First-principles data

1. InAu2La6 (Immm): r2SCAN meta-GGA ΔHf -0.53 eV/atom
2. C32H28Cl2CuN4O2 (P-1): r²SCAN+rVV10 Cu atomic magnetic moment μ(Cu) 0.59 μB, Cl atomic magnetic moment μ(Cl) 0.09 μB
3. CoNi3 (P63/mmc): r2SCAN meta-GGA electronic DOS at the Fermi energy 1.29 per eV per atom
4. NaInAsO4F (C2/c): r2SCAN meta-GGA convex hull distance ΔE_hull 0.0 meV atom⁻¹, cohesive energy 4.29 eV/atom, theoretical density 4.58 g cm⁻³